Calculated properties

Calculations on the (11-20) face of rhombohedral intermetallic Ir3Pt [R-3m] (t_film = 8.2 Å) with GGA-PBEsol yield a WF of 5.17 eV.

Calculations on substitutional Ga on the vanadium site in cubic calcium palladium vanadium oxide (CaPd3V4O12) [Im-3] (site fraction 1/8) with PBEsol+DMFT yield a largest long-lived d-shell local moment in the paramagnetic state of 0.825 μB and a largest instantaneous d-shell moment m_inst of 1.623 μB.

Calculations on Co3NiPt4Se16 [P1] with r²SCAN yield a D(E) averaged from about 0.4 eV below to about 0.4 eV above EF of 0.288 states/eV per atom.

Calculations on substitutional Co on the vanadium site (next to 6 N) in trigonal Zr4V2C3N3 [P3m1] (site fraction 1/6) with r²SCAN yield a D(E) averaged from about 0.4 eV below to about 0.4 eV above EF of 0.302 states/eV per atom, a spin polarization near EF of 11.50 % and a largest single-site spin moment (m_max) of 2.022 μB.

With HSE, we obtain for the (10-10) surface of Hf6GeAs2 [P-62m] (18.7 Å film) a calculated energy band gap of 0.00 eV.

Calculations on the (10-10) face of trigonal cesium potassium sodium telluride (CsKNa2Te2) [P-3m1] (t_film = 13.9 Å) with GGA-PBEsol yield an electron affinity (EA) of 2.74 eV.

Calculations on neutral Nb on the W site in cubic intermetallic Nb6WAl [Pm-3] (32-site supercell, all Δμ = 0 relative to the elemental phases) with HSE (remark: doubtful: it includes the strain energy of another functional's geometry) yield a defect formation enthalpy ΔHf of 0.10 eV.

Calculations on Mn substituting for Co (site 1 of 3) in Co5Ni3 [Cmmm] (1 in 20) with r²SCAN yield a D(E) averaged from about 0.4 eV below to about 0.4 eV above EF of 0.883 states/eV per atom, a spin polarization near EF of -69.25 %, a net spin magnetic moment per cell of 47.12 μB and a largest single-site spin moment (m_max) of 3.446 μB.

With PET-OMat-S (machine-learned potential), we obtain for the (10-11) face of D019 Fe3Ge (t_film = 12.0 Å) a surface formation energy of 1.90 J/m^2.

Calculations on RbNa2AsCl6 [R-3] with SevenNet-l3i5+D3(BJ) (machine-learned potential) yield a polycrystalline shear modulus in the Voigt-Reuss-Hill approximation of 7.21 GPa, a Hill-averaged Young's modulus of 18.49 GPa, an elastic constant C11 of 30.56 GPa, an elastic constant C12 of 11.72 GPa, an elastic constant C13 of 7.65 GPa and an elastic constant C33 of 17.98 GPa.

Calculations on substitutional Nb on the Ir site in orthorhombic copper nickel iridium sulfide (CuNiIrS4) [Imma] (site fraction 1/4) with GGA-PBEsol yield a ΔE_sub of -1.84 eV.

Calculations on substitutional Cd on the Mg site (14-fold site) in tetragonal intermetallic Mg8YZn4 [I4/mmm] (site fraction 1/32) with PET-OMAD-S (machine-learned potential) yield a ΔE_sub of -0.19 eV.

Calculations on As substituting for S in PdPt3S4 [P42/m] (1 in 16) with r²SCAN yield an a of 6.449 Å, a c-axis length of 6.665 Å, a mean dopant–neighbour distance over the 4 closest atoms of 2.398 Å and a per-atom volume change ΔV/V0 of 0.975 %.

With r²SCAN, we obtain for a neutral Co vacancy in tetragonal intermetallic NbCoAl5 [P4/mmm] (cell size N_atoms = 28) a D(E) averaged from about 0.4 eV below to about 0.4 eV above EF of 0.470 states/eV per atom.

Calculations on neutral Y on the In site in tetragonal intermetallic YZnIn2 [P4/mmm] (32-site supercell, all Δμ = 0 relative to the elemental phases) with r2SCAN+D3(BJ) yield a defect formation enthalpy ΔHf of 0.76 eV.

With r²SCAN, we obtain for a neutral O vacancy (site 2 of 2) in NaIO3 [Pnma] (40-atom cell, from the pure elements) (remark: doubtful: two programs disagree under PBEsol) a defect formation enthalpy ΔHf of 1.93 eV.